Computed values

crystal, symmetry, system, functional, γ_surf [J/m2]
hexagonal La2Lu3YMoSb2, P-6m2, (11-20) facet, DFT-r2SCAN, 0.90
Ba3Ir4B4, I4/mmm, (001) surface, r2SCAN+rVV10, 0.40